Calculated properties

According to r2SCAN, Ca2 Cl6 Cs1 In1 (#146) has a minimum optical phonon frequency ω_min at the Γ point (imaginary modes negative) of 27.06 cm^-1, a ⟨ε∞⟩ of 2.921, a directionally averaged long-wavelength refractive index of 1.709 and a birefringence (ne − no) of -0.015. At the PBEsol level, Ag5 Al1 F8 (#12) shows a minimum optical phonon frequency ω_min at the Γ point (imaginary modes negative) of 18.69 cm^-1. At the MACE-MPA-0 (machine-learned potential) level, Br3 Cl1 Ge1 Tl2 (#71) shows a minimum optical phonon frequency ω_min at the Γ point (imaginary modes negative) of -118.0 cm^-1. According to SevenNet-l3i5 (machine-learned potential), Ag1 Br6 Cs2 P1 (#225) has a minimum optical phonon frequency ω_min at the Γ point (imaginary modes negative) of 31.24 cm^-1. At the r2SCAN level, Ge1 Hf1 O8 Si2 (#71) shows a minimum optical phonon frequency ω_min at the Γ point (imaginary modes negative) of 51.68 cm^-1. At the PBEsol level, AlN (aluminium nitride) (#136) (pressure: 6 GPa) shows a minimum optical phonon frequency ω_min at the Γ point (imaginary modes negative) of 131.9 cm^-1, a direction-averaged lattice contribution to the thermal conductivity at 300 K of 229.6 W m-1 K-1, a κL perpendicular to c at 300 K of 198.3 W m-1 K-1, a phonon thermal conductivity along the c-axis at 300 K of 292.2 W m-1 K-1 and a directionally averaged lattice thermal conductivity at 300 K without isotope scattering of 229.8 W m-1 K-1. As measured, AlN (P63mc) at ambient pressure has a thermal conductivity of 170 W/(m K) (packaging material). As measured, AlN (hexagonal, P63mc) at ambient pressure has a thermal conductivity of 285 W/(m K). As measured, AlN (wurtzite, P63mc) at ambient pressure has a thermal conductivity of 260 W/(m K). According to optB86b-vdW, delta-tungsten mononitride has a minimum optical phonon frequency ω_min at the Γ point (imaginary modes negative) of 479.1 cm^-1. According to PBEsol, Co7 Ni1 Ti4 (#10) has a minimum optical phonon frequency ω_min at the Γ point (imaginary modes negative) of -48.17 cm^-1. According to SevenNet-l3i5 (machine-learned potential), Ge2Sn4Se5Te (P3m1) (-1.5% biaxial strain in the (11-20) plane) has a minimum optical phonon frequency ω_min at the Γ point (imaginary modes negative) of 23.99 cm^-1. At the HSE06 level, SrMg2PAs (P3m1) shows a minimum optical phonon frequency ω_min at the Γ point (imaginary modes negative) of 115.1 cm^-1. At the r2SCAN level, Co1 Cu2 In1 Sn8 (#139) shows a minimum optical phonon frequency ω_min at the Γ point (imaginary modes negative) of 44.56 cm^-1. At the LDA level, O4 Sb1 Sc1 (#65) shows a minimum optical phonon frequency ω_min at the Γ point (imaginary modes negative) of 114.6 cm^-1. At the HSE06 level, chalcopyrite lithium gallium diselenide shows a minimum optical phonon frequency ω_min at the Γ point (imaginary modes negative) of 76.56 cm^-1. According to PBEsol, Ge2 La1 Pd1 Zn1 (#119) (under biaxial strain of -1% in the (110) plane) has a minimum optical phonon frequency ω_min at the Γ point (imaginary modes negative) of 35.64 cm^-1. According to r2SCAN, Cd2 Se4 Te1 Zn3 (#160) has a minimum optical phonon frequency ω_min at the Γ point (imaginary modes negative) of 21.59 cm^-1. According to r2SCAN, Cu2ZnGeTe4 (I-42m) (-4.5% uniaxial strain along [110], other dimensions held) has a minimum optical phonon frequency ω_min at the Γ point (imaginary modes negative) of 50.75 cm^-1. According to r2SCAN+D3(BJ), SO3 (sulfur(VI) oxide) (#14) ((010) in-plane biaxial strain of +3%, no out-of-plane cell relaxation) has a minimum optical phonon frequency ω_min at the Γ point (imaginary modes negative) of 38.56 cm^-1. At the MACE-MPA-0 (machine-learned potential) level, O2 Pb3 Y6 (#139) shows a minimum optical phonon frequency ω_min at the Γ point (imaginary modes negative) of 36.05 cm^-1. According to PBEsol, SrZrO3 (Pnma) has a minimum optical phonon frequency ω_min at the Γ point (imaginary modes negative) of 94.52 cm^-1, a ⟨ε∞⟩ of 4.667 and a directionally averaged long-wavelength refractive index of 2.160. According to PBEsol, Hf1 N1 Nb2 (#129) (under biaxial strain of +1% in the (001) plane) has a minimum optical phonon frequency ω_min at the Γ point (imaginary modes negative) of 72.84 cm^-1. At the MACE-MPA-0 (machine-learned potential) level, As1 N2 S1 Ti4 (#187) shows a minimum optical phonon frequency ω_min at the Γ point (imaginary modes negative) of 123.2 cm^-1. At the PET-OMat-S (machine-learned potential) level, Al1 Ga2 P1 Sb2 (#119) shows a minimum optical phonon frequency ω_min at the Γ point (imaginary modes negative) of 30.39 cm^-1. At the PBEsol+D3(BJ) level, NaCl-type cadmium monosulfide (+1.5% [001] uniaxial strain) shows a minimum optical phonon frequency ω_min at the Γ point (imaginary modes negative) of 131.0 cm^-1. At the PBEsol level, gamma''-NbNi3 (#139) (+0.5% [110] uniaxial strain) shows a minimum optical phonon frequency ω_min at the Γ point (imaginary modes negative) of 183.0 cm^-1.